Simulation summary

Compound  Space group  System  Theory  Remark  Result
ferroelectric orthorhombic HfO2  -  nearest-neighbor F_O–Ti_Hf pair, charge +2, spin 1/2, on the O site with 3 Hf at a mean 2.10 Å, about C1 symmetry, nucleus: Hf with 7 O at 2.02 to 2.33 Å, 2.33 Å from the atom with the most spin  HSE06  hardly checked against measurements for such a metal; the electron may be partly the host's own; the isotropic part lacks core polarization  ¹⁷⁷Hf A-tensor eigenvalue of smallest magnitude -6.40 MHz; ¹⁷⁷Hf A-tensor eigenvalue of intermediate magnitude -7.32 MHz; ¹⁷⁷Hf principal hyperfine coupling constant (largest in magnitude) -7.58 MHz
beta-Ga2O3  C2/m  P on O's site, on the O site with 4 Ga neighbours at a mean 2.01 Å, net spin 1 μB at charge +4 and 0 μB at charge +3  HSE06  it has rearranged away from the named sites; one charge is never the lowest (negative U); the same atoms are lower as another defect; an unsure charge correction; one vibration describes it poorly; such values missed their lab check  S (q = +4, from the q = +3 geometry) 43; effective phonon energy at charge +4, +4/+3 configuration coordinate 26 meV; S (q = +3, from the q = +4 geometry) 64; effective phonon energy at charge +3, +4/+3 configuration coordinate 27 meV; emission FWHM at 0 K for electron capture in charge state +4 0.41 eV
amorphous Zn2SiO4  -  reaction Si-O + H2 → Si-H + H-O of one molecule with one Si-O bond, at one 1.68 Å bond picked as typical, with the attacked Si bonded to 4 O, and the leaving O to 1 Si and 3 Zn at angles of 87°, 108° and 108° to the bond  r2SCAN+rVV10  a learned potential made the glass; other bonds change too; reducing the cations instead may be far more favourable; the highest of 2 saddles  zero-point energy correction to the transition-state energy relative to the free gas and the empty glass 0.22 eV
ZrHfO4  Pc, #7  nearest-neighbor Si_Hf–V_Hf pair, polar orthorhombic phase, Hf and Zr in alternate (001) planes, charge -4, C1 symmetry, local vibrational mode: the highest of 3, mainly a stretch of O-Si  r2SCAN  -  fraction of the mode's kinetic energy on one O atom 1.58 Å from the defect Si atom 0.58; KE(defect Si)/KE(mode) 0.39
rutile GeO2  P42/mnm  As on Ge's site next to interstitial H, charge +1, spin 1/2, about C1 symmetry, nucleus: As with 6 O at 1.80 to 2.21 Å, part of the defect and with the most spin  PBEsol on HSE06 geometries  this charge is never the stable one  ⁷⁵As nuclear quadrupole coupling constant -38.0 MHz; net unpaired spin inside the atomic Voronoi polyhedron 0.272 electrons
supported Co4 cluster on the bare (10-10) facet of ZnO in the wurtzite (B4) structure  -  unreacted with the surface  r2SCAN+rVV10  this method missed its lab check; rests on an intact structure that is metastable against reacting with the surface; the flat form isn't level  energy of the heaped or upright form relative to the flat-lying form 0.22 eV
OH2 on Se's site in free-standing monolayer 2H-WSe2  -  -  rev-vdW-DF2  the same atoms are lower as another defect; such values missed their lab check  (+/0) level relative to the valence band maximum 0.11 eV; (+/0) level's depth below the conduction band minimum 1.49 eV; CTL (+1/0) w.r.t. vacuum -5.21 eV
amorphous 4:1:1 indium-gallium-zinc oxide  -  O atom (bonded to 3 In; to 3 In and 1 Ga without the defect; 3.03 Å from the defect) at an O vacancy with one H 3.2 Å away (charge -1; as H on metal; the missing O was bonded to 2 In, 1 Ga and 1 Zn; the metals nearest to the vacant site are Ga at 1.5 Å, In at 1.9 Å, In at 2.1 Å, Ga at 3.7 Å and In at 3.8 Å)  r2SCAN  not checked against measurements; a learned potential made the glass; it may ionize in a larger cell; metals trap two of the electrons, and in HSE06 such forms are almost never as stable as charge +1; includes a lasting rearrangement of the glass; without the cell's charged background, about 0.2 eV higher per unit of positive charge; with the core hole its sign may differ  O 1s BE shift (initial state only) vs. mean O BE of the defect-free film -0.69 eV; defect-induced initial-state shift in the O 1s binding energy of the same atom -0.88 eV
CH3CH2CHC(ads) → CH3CHCHC(ads) + H(ads) on the Ir(100) surface  -  -  optB88-vdW//rev-vdW-DF2  not checked against measurements  ΔE_rxn (species adsorbed separately) -0.30 eV
Ta2N  P-3m1, #164  suspended 1.08 nm diameter [2-1-10]-oriented nanowire, 21 atoms per repeat, as Ta14N7  r2SCAN  not checked against measurements; magnetic here, unlike the bulk, perhaps spuriously  energy per atom relative to the bulk crystal at 0 K 0.912 eV per atom; excess energy per unit nominal surface area at 0 K 2.95 J/m²
α-Ga2O3 (R-3c) with 1.04 % of the O atoms substituted by Cl, i.e. 6.5×10²⁰ Cl per cm³  -  periodic array of neutral dopants, at the undoped r2SCAN lattice, no spin-orbit coupling  TASK on r2SCAN geometries  not checked against measurements  band velocity at E_F normalised to the undoped value after correction for band folding by the dopant array 1; Bloch spectral weight of the unfolded band at the Fermi level E_F 99 %; Cl character of the band at the Fermi surface 0.5 %; wavefunction weight of the undoped band on the replaced atom at k_F 0.5 %
acetic acid adsorbed on fluorinated bixbyite In2O3(111), with 10.1 F per nm²  -  coverage 0.56 per nm², intact  HSE06-D3//r2SCAN+rVV10  not checked against measurements; one of several forms of this termination  adsorption energy, defined as E(adsorbate/surface) − E(surface) − E(free adsorbate) -1.54 eV
amorphous 4:2:3 indium-gallium-zinc oxide  -  Zn atom (neighbours O at 1.92, 1.99 and 2.00 Å; H at 1.58 Å; nearest metal In at 3.02 Å; 1.58 Å from the defect) at an O vacancy with one H 3.7 Å away (charge -1; as H on metal; the missing O was bonded to 1 In, 1 Ga and 2 Zn; the metals nearest to the vacant site are Zn at 1.6 Å, In at 2.0 Å, In at 2.2 Å, Zn at 2.3 Å and Ga at 3.0 Å)  r2SCAN ΔSCF  not checked against measurements; a learned potential made the glass; it may ionize in a larger cell; metals trap two of the electrons, and in HSE06 such forms are almost never as stable as charge +1; without the cell's charged background, about 0.2 eV higher per unit of positive charge  zinc 2p core-level binding energy minus its mean value in the film without defects -0.08 eV
aqueous HF2⁻-induced Ge–Ge bond cleavage in Ge(OGeH3)(GeH3)2–GeH3, a cluster model for germanium beneath its native oxide  -  3 further explicit waters, etchant at 1 mol/L, an alternative to the lowest path found, associative path  ωB97M-V/C-PCM//B3LYP-D4  this method missed its lab check; rough, as a constrained structure stands in for a saddle; ωB97M-V's barriers for Ge and SiGe are far above those from measured etch rates  maximum Gibbs energy rise from the reactants or any minimum to a later transition state at 25 °C 138.3 kJ mol⁻¹
elementary step chd* → cyclo[CH2CHCHCHCHCH]* + H* on Mo(110) with coadsorbed (CH3)3CN at 2.9 per nm²  -  1.75 nm² cell, chd: 1,3-cyclohexadiene  RPBE//rev-vdW-DF2  any barrier to entering the layer is left out  transition-state energy relative to the gas-phase reactant 1.70 eV
Zn3MgSe4  P-43m, #215  As_Se defect, an ordered alloy, in the growth that favours it most, with chemical potentials relative to the elements of -0.22 eV for As and -1.48 eV for Se  r2SCAN with HSE06 band edges  a lower state may be missing; the defect may not keep this charge in a larger cell; an unsure finite-size correction; not checked against measurements  ΔE_f(q = +5) with the Fermi energy at the VBM 1.62 eV
BN  F-43m, #216  N_B defect, charge +1, spin 1/2, about C3v symmetry, nucleus: B with 4 N at 1.54 to 1.63 Å, 3.12 Å from the atom with the most spin, mean of 6 alike  HSE06  in a test radical the isotropic part was over 25% off the all-electron value  principal ¹¹B hyperfine coupling constant of smallest magnitude -0.04 MHz; intermediate-magnitude principal value of A(¹¹B) -0.22 MHz; ¹¹B principal hyperfine component A_zz (largest in magnitude) 2.40 MHz; core contribution to A_iso(¹¹B) -0.15 MHz
Cu  Fm-3m, #225  Pd impurity on the (111) surface, unreconstructed, with the A step (close-packed, with a square microfacet), on the vicinal (557) surface with terraces 12.4 Å wide, one Pd per 7.6 Å of step, with Pd as an adatom on the terrace, in an hcp hollow  PBEsol  not checked against measurements; on a coarse k-mesh  relative energy (lowest-energy terrace adatom site set to zero) 0.07 eV
hydroxylated α-Al2O3(0001) with 15.3 bridging OH/nm²  -  reaction O-H* + Cu(hfac)2 → O-Cu(hfac)* + Hhfac (first ligand exchange), 1.37 nm² cell  HSE06-D3(BJ)//r2SCAN+rVV10  r2SCAN+rVV10 missed its lab check on barriers  energetic span of the reaction path, desorption included (largest rise from any state to a later one) 2.12 eV
diamond (C)  -  Be_C defect, charge 0, spin 1, about Cs symmetry, nucleus: Be with 4 C at 1.61 to 1.74 Å, part of the defect, 1.74 Å from the atom with the most spin  HSE06  -  site-projected net spin of p character (PAW sphere) 0.197 electrons
α-cristobalite SiO2(101) with 4.9 single silanols per nm²  -  band of the O-H stretch of weakly hydrogen-bonded OH bonded to Hf and Si (one mode per cell) at the reacting site after the step O-HfCl3* + MeOH → O-HfCl2(OMe)* + HCl (earlier: HfCl4 binds at O-H and loses Cl as HCl), 1.6 nm² cell  rev-vdW-DF2  not checked against measurements; the product may have lower forms  I_IR per cell (E ⊥ surface) 2.2 km/mol
1T-PtS2 monolayer, free-standing, with one top-side S point vacancy and one Pb atom  -  -  rev-vdW-DF2 on r2SCAN+rVV10 geometries  the same calculation in r2SCAN+rVV10 missed its lab check  E_ads at the most favorable site, referenced to the isolated atom, positive for binding 3.48 eV; ΔE_min (ref. adatom on pristine sheet) -1.75 eV
(0001)-oriented beta-Si3N4 with surface concentrations of 6.0 NH2/nm2 and 6.0 NH/nm2  -  reaction N-H* + BMe3 → N-BMe2* + CH4 (first ligand exchange), 1.50 nm² cell  transition-state theory on HSE06-D3(BJ)//r2SCAN+rVV10  r2SCAN+rVV10 missed its lab check on barriers  log10 k for the surface reaction of the adsorbed reactant (k in s⁻¹, 300 °C) 0.6; log10 k for the surface reaction of the adsorbed reactant (k in s⁻¹, 400 °C) 2.5
MoSi2  I4/mmm  Si on Mo's site paired with one Mo vacancy  PBEsol  the same calculation in r2SCAN missed its lab check on diffusion in compounds; a lower path may exist; may not be converged with the cell's size  activation energy for diffusion in the basal plane (formation + migration), stoichiometric crystal at 300 °C 10.12 eV; c-axis diffusion activation energy Q, E_f + E_m, stoichiometric composition at 300 °C 12.34 eV
CdSe  F-43m, #216  in tension along [111], other stresses relaxed  PBEsol  not checked against measurements  engineering strain corresponding to the ideal tensile strength 16.9 %
Ge4Se3S  P-1  interstitial Ti, an ordered alloy  HSE06  a lower state may be missing; a charge may not be stable; this method missed its lab check on levels  ZPL (h⁺ capture at q = +1) 0.93 eV
Si2H6 adsorbed on bare hexagonal La2O3(0001)  -  coverage 0.83 per nm², intact  ωB97M-V//r2SCAN+rVV10  not checked against measurements; at best metastable, as a reacted form is lower in r2SCAN+rVV10  adsorption energy, defined as E(adsorbate/surface) − E(surface) − E(free adsorbate) -0.68 eV
a-In-Ga-O (cation ratio In:Ga = 3:1)  -  O atom (neighbours Ga at 1.85 Å (which has 5 O), In at 2.05 Å (5 O), In at 2.12 Å (5 O); 2.39 Å from the defect) at an O vacancy (charge +2; the missing O was bonded to 3 In and 1 Ga; nearest metals In at 2.2 Å, Ga at 2.2 Å, In at 2.3 Å, In at 2.5 Å and In at 3.3 Å)  r2SCAN ΔSCF  not checked against measurements; a learned potential made the glass; the structure isn't a minimum in HSE06; without the cell's charged background, about 0.2 eV higher per unit of positive charge  oxygen 1s core-level binding energy minus its mean value in the film without defects 0.48 eV
amorphous 1:4:1 indium-gallium-zinc oxide  -  O atom (bonded to 1 In and 2 Ga; 2.85 Å from the defect) at interstitial H (charge -1; as H on metal; nearest metals Ga at 1.6 Å, Ga at 2.1 Å, In at 3.1 Å, Ga at 3.3 Å and Ga at 3.4 Å)  LAK on r2SCAN geometries  such values missed their lab check; a learned potential made the glass; usually not the lowest form at this charge; includes a lasting rearrangement of the glass  nuclear quadrupole coupling constant C_Q of ¹⁷O 4.88 MHz
HfO2/SiO2 gate stack on Si(001)  -  O atom (bonded to 1 Si at 1.69 Å and 2 Hf at 1.99 to 2.32 Å; 2.0 Å from the defect's centre; 0.3 Å into the amorphous SiO2 from the SiO2/HfO2 interface nearest the channel's upper face) at an O vacancy (charge 0; 0.5 Å into the amorphous SiO2 from the SiO2/HfO2 interface nearest the channel's upper face) in a stack  HSE06 ΔSCF  atoms' shifts narrowly missed their lab check; one small model of the interface; a final state kept from drawing electrons into an empty level  E_B(O 1s) − mean E_B(O 1s, interior of defect-free a-SiO2 on the upper channel face) 0.27 eV
aqueous reaction of HF with Sn(OH)3-NHSn(OH)3 (a model cluster for the oxidised surface of tin nitride) that breaks the Sn–N bond  -  3 further explicit waters, etchant at 1 mol/L, a path on which the metal first binds the new group  PBE0-D3(BJ)/SMD//B3LYP-D4  this method missed its lab check; the metal has fewer neighbors than in many solids, so may react far more easily than its film; the metal may hold too few waters; ωB97M-V's barriers on metals are below measured ones; forms with a further bridge, which can be much lower, were left out  maximum Gibbs energy rise from the reactants or any minimum to a later transition state at 25 °C 67.9 kJ mol⁻¹; log10(k_Eyring/s⁻¹) per bond at 25 °C with 1 mol/L etchant 0.9
WC  P-6m2, #187  one F atom captured by the W monovacancy, F next to 2 W and 6 C, including the vacancy's formation, F taken from HF with release of H2, removed W referred to the pure element  r2SCAN+rVV10 on rescaled r2SCAN geometries  not checked against measurements  dissolution energy neglecting zero-point vibrations 8.20 eV; solution energy including r2SCAN zero-point energy 8.18 eV